{"compound": "regular As-As bond with added F near the interface of Al2O3 on As-terminated In0.5Ga0.5As(001)", "system": "d = 1.2 Å into In0.5Ga0.5As, interface 1: upper As-term. In0.5Ga0.5As(001)/Al2O3", "method": "r2SCAN", "remark": "one site in one model; the passivant doesn't stay bonded at the defect; includes a wider rearrangement of the stack; not checked against measurements", "binding energy (positive if bound) relative to interstitial F 8.6 Å into the In0.5Ga0.5As (Fermi level at the VBM of In0.5Ga0.5As) [eV]": 2.17, "binding energy (positive if bound) relative to interstitial F 8.6 Å into the In0.5Ga0.5As (Fermi level at mid-gap of In0.5Ga0.5As) [eV]": 2.17, "binding energy (positive if bound) relative to interstitial F 8.6 Å into the In0.5Ga0.5As (Fermi level at the CBM of In0.5Ga0.5As) [eV]": 2.17}
{"compound": "Ta", "space_group": "Im-3m, #229", "system": "isolated [100] nanowire with a diameter of 1.32 nm, made, 25 atoms/cell, 300 K, I ∥ wire axis, site-projected within atomic spheres", "method": "r2SCAN", "remark": "magnetic here, unlike the bulk, perhaps spuriously; functionals differ widely on its moments", "share of the ballistic conductance (on the undercoordinated atoms) [%]": 69.0}
{"compound": "bare (110) face of tungsten", "system": "reaction [C2H3O2]* + Mo(CO)6 → [C2H3O2]Mo(CO)5* + CO at a full inhibitor layer of acetic acid (bound by AcOH → C2H3O2* + ½ H2; 7.4 per nm²), less one molecule per cell,, 1.48 nm² periodic slab model", "method": "optB88-vdW//r2SCAN+rVV10", "remark": "not checked against measurements; a lower path may exist", "transition-state energy (relative to the separated reactants) [eV]": 1.54, "activation barrier (from the adsorbed state) [eV]": 2.00}
{"compound": "cuprite (Cu2O)", "system": "interstitial Li (Li_i)", "method": "DD-RSH-CAM", "remark": "this charge state isn't settled", "distance from the Li atom to its nearest neighbour, O (charge +1) [Å]": 2.09, "distance from the Li atom to its nearest neighbour, O (charge 0) [Å]": 2.06}
{"compound": "ordered inverse spinel SnZn2O4", "space_group": "P4122, #91", "system": "interstitial K (K_i), chemical potentials referenced to the elemental phases", "method": "rev-vdW-DF2 with HSE06 band edges", "remark": "a lower state may be missing; not checked against measurements", "formation energy with Fermi level in mid gap [eV]": 1.05, "most stable charge with Fermi level in mid gap [e]": 1}
{"compound": "a-SiO2 with F at an areal density of 4.1 × 10¹⁴ cm⁻²", "system": "etch step (*O)2SiF2 + CH3F(g) → (*O)SiF3 + *OCH3 (CH3F breaking the Si-O back bond), Si center, neighbors before reaction F (1.56 Å), F (1.58 Å), O (1.60 Å) and O (1.61 Å), scission of the 1.61 Å bond, 1.45 nm² cell", "method": "HSE06-D3(BJ)//r2SCAN+rVV10 with a CCSD(T) cluster correction", "remark": "not checked against measurements; one patch of a glass that a learned potential made; one site of one small amorphous model; the surface is metastable, as it has a lower form", "adsorption energy before reaction (negative if bound) [eV]": -0.29, "reaction energy (from the separated reactants to the product) [eV]": -0.30}
{"compound": "an O vacancy in amorphous In-Ga-Zn oxide (In:Ga:Zn = 5:1:6)", "system": "162-atom sample no. 6, Fermi level at the conduction band minimum, against ½O2", "method": "HSE06 (relaxed in HSE06)", "remark": "a learned potential made the glass; not checked against measurements", "formation energy at the most stable site (charge +2) [eV]": 2.21, "formation energy at the most stable site (charge 0) [eV]": 2.46}
{"compound": "BaTiO3 perovskite", "system": "epitaxial (001) film at -3% misfit strain, P4mm symmetry, a_pc ≤ b_pc, single-domain state at 0 K, strain held fixed", "method": "PBEsol", "remark": "the same calculation in r2SCAN+rVV10 missed its lab check; the cell is polar, so this may be a frozen ferroelectric's response; r2SCAN+rVV10 missed a lab check of how strain shifts anatase's soft mode", "polarization induced by 1 MV/cm (normal to the film, in the softer sense) [μC/cm²]": 1.74, "energy density stored at 1 MV/cm (normal to the film, in the softer sense) [J/cm³]": 0.88}
{"compound": "hydrogen-passivated Si0.5Ge0.5(100)-2×1 surface with a single H bonded to every dimer atom", "system": "etch step (*Si)SiF3 + HF(g) → *SiH + SiF4(g) (HF breaking the last Si-Si back bond; once the site has reacted with 2 HF), cleaving the 2.33 Å bond of the Si initially bound to F (1.58, 1.59, 1.59 Å) and a second Si (2.33 Å), 1.22 nm² slab cell", "method": "HSE06-D3(BJ)//r2SCAN+rVV10 with a CCSD(T) cluster correction", "remark": "r2SCAN+rVV10 missed its lab check on barriers; may include the relief of strain in an etched pit; one random arrangement of the alloy", "reverse barrier (from the adsorbed products) [eV]": 3.37}
{"compound": "low-density non-crystalline InGaZnO4 (mass density 5.53 g/cm³)", "system": "In atom (bonded to 6 O at 2.09 to 2.41 Å), defect-free, melt-quenched sample 4", "method": "r2SCAN", "remark": "such values missed their lab check, which had only other elements; a learned potential made the glass", "quadrupole coupling C_Q of ¹¹⁵In [MHz]": -145, "field-gradient asymmetry η": 0.49}
{"compound": "TiN(111) + 1 ML O (next-layer N sites) + 1/3 ML H (on O)", "system": "reaction O-H* + MoCl5 → O-MoCl4* + HCl at a full inhibitor layer of trimethoxy(propyl)silane (bound by Si(nPr)(OMe)3 + H* → SiC5H13O2* + CH4O; 1.8 per nm²), supercell area 1.62 nm², p_gas = 10 Pa", "method": "transition-state theory on rev-vdW-DF2//r2SCAN+rVV10", "remark": "not checked against measurements; each molecule is taken to wait as the bound ion; from a constrained structure, not a true saddle; the adsorbed precursor is ionized, so this holds only at about one per cell; with estimated vibrations", "log10 of the net rate per site in s⁻¹, ignoring competing reactions (250 °C)": 4.0, "log10 of the net rate per site in s⁻¹, ignoring competing reactions (400 °C)": 3.7, "log10 of the net rate per site in s⁻¹, ignoring competing reactions (550 °C)": 3.2}
{"compound": "the gas-phase dissociative ionization e⁻ + Ru(CO)4(NCMe) → Ru(CO)3(NCMe) + CO⁺ + 2 e⁻", "system": "NCMe: acetonitrile", "method": "B2GP-PLYP-D3(BJ)//ωB97X-D3(BJ)", "remark": "not checked against measurements", "thermochemical threshold energy at 0 K [eV]": 15.19}
{"compound": "rutile TiO2 with 1 Al for Ti and 1 F for O in 8 formula units", "system": "lowest arrangement found, (110) film at -2% biaxial strain, space group Cm, the ideal rutile cell's axes a ≤ b", "method": "LDA", "remark": "not checked against measurements; the cell is polar, so this may be a frozen ferroelectric's response; undoped rutile TiO2 comes out much too soft; includes local shifts around the defects", "ionic polarization from formal charges [μC/cm²]": 11.5}
{"compound": "reaction Ti(CH3)Cl3(g) + 7/2 SiH4(g) → TiSi2(s) + 3/2 SiCl2(g) + 13/2 H2(g) + CH4(g)", "method": "RPBE//rev-vdW-DF2", "remark": "this method missed its lab check, putting depositions too far uphill", "electronic reaction energy [eV]": 1.13, "reaction free energy with each gas at 1 bar (200 °C) [eV]": -1.36, "reaction free energy with each gas at 1 bar (300 °C) [eV]": -1.85, "reaction free energy with each gas at 1 bar (400 °C) [eV]": -2.34}
{"compound": "CsCl-type AlRu", "system": "Cu-for-Ru substitution (Cu_Ru)", "method": "PBEsol", "remark": "not checked against measurements", "relaxation volume [Å³]": -0.7, "slope of the formation energy with tensile biaxial strain in the (001) plane [meV/%]": 10, "slope of the formation energy with tensile strain under uniaxial stress along [100] [meV/%]": 3}
{"compound": "amorphous indium gallium zinc oxide (In:Ga:Zn = 1:3:2 in atomic ratio) with interstitial oxygen", "system": "at a site where it rests at charge 0 as a peroxide ion, with O bonded to Ga at 1.87 Å, Zn at 2.03 Å, and O bonded to Zn at 2.13 Å, In at 2.20 Å, Fermi level at the conduction band minimum, against ½O2", "method": "DD-PBE0", "remark": "a learned potential made the glass; not checked against measurements, and a related check on crystals missed; a single hole may be bound too weakly; one site in one model", "formation energy (charge -1) [eV]": -0.27}
{"compound": "gas-phase dissociative ionization e⁻ + ZrCl3(OtBu) → ZrCl3 + OtBu⁺ (rearranged) + 2 e⁻", "method": "PBE0-D3(BJ)//ωB97X-D3(BJ)", "remark": "not checked against measurements", "thermochemical threshold energy at 0 K [eV]": 10.93}
{"compound": "4H-SiC", "system": "Ag-for-Si substitution (Ag_Si), Si_h site, net magnetic moment 2 μB when the charge is +1 and 3 μB when it is 0", "method": "r2SCAN", "remark": "such values missed their lab check", "emission width at 0 K (electron capture at charge +1) [eV]": 0.30}
{"compound": "gas-phase reaction HfI4 + cyclo[NHSiH2NHSiH2] → Hf(NHSiH2NHSiH2I)I3", "system": "second reactant: a molecular model of a silazane ring of two Si; surface modeled: silicon nitride", "method": "PW6B95-D3(BJ)//ωB97X-D3(BJ)", "remark": "not checked against measurements; a structure keeps a stray imaginary mode", "activation enthalpy at 298 K (from separated reactants, singlet path) [kJ/mol]": -21.4}
{"compound": "Al2O3-covered Al0.25Ga0.75N(0001)", "system": "Al atom (bonded to 1 F at 1.69 Å, 2 O at 1.74 to 1.81 Å and 1 N at 1.82 Å; bonded to the added F; 0.7 Å into the amorphous Al2O3 from the interface at the N face (000-1) of Al0.25Ga0.75N) at an O vacancy with added 2 F (charge 0; 1.2 Å into the amorphous Al2O3 from the interface at the N face (000-1) of Al0.25Ga0.75N) in a stack", "method": "PBEsol ΔSCF on HSE06 geometries", "remark": "atoms' shifts narrowly missed their lab check; one small model of the interface; the glass has partly ordered; the frozen core made Al's shifts 12% off in test molecules; includes this model's interface dipole", "core-level Al 2p binding-energy shift (relative to the mean line inside the Al0.25Ga0.75N without the defect) [eV]": 1.30, "initial-state part of the Al 2p shift (relative to the mean line inside the Al0.25Ga0.75N without the defect) [eV]": 0.79, "final-state (screening) part of the Al 2p shift (relative to the mean line inside the Al0.25Ga0.75N without the defect) [eV]": 0.51}
{"compound": "(21-30)-plane 180° domain wall of wz-Al0.917Y0.083N", "system": "IDB*, kink density 1 per 2.5 cells, wall displacement via kink migration, single random-alloy realization, 216 sites", "method": "PBEsol on r2SCAN+rVV10 geometries", "remark": "not checked against measurements", "wall energy [mJ/m²]": 253}
{"compound": "NbN", "space_group": "Fm-3m", "system": "in shear on (110) along [1-10], other stresses relaxed", "method": "RPBE", "remark": "in r2SCAN the structure is unstable, or nearly so, even before it's strained", "true shear stress (at 21% shear strain) [GPa]": 21.5, "true shear stress (at 24.5% shear strain) [GPa]": 19.8}
{"compound": "individual O adatom on the bare Ta-terminated (0001) face of θ-phase TaN", "method": "rev-vdW-DF2", "remark": "the same calculation in r2SCAN+rVV10 missed its lab check on barriers", "hopping diffusion barrier in the easiest direction [eV]": 0.946}
{"compound": "surface reaction CHCHCHCHCCHO_ads → CCHCHCHCCHO_ads + H_ads on single-crystal Ir(211)", "method": "r2SCAN+rVV10//rev-vdW-DF2", "remark": "the same calculation in rev-vdW-DF2 missed its lab check", "activation barrier from the adsorbed reactant [eV]": 1.03}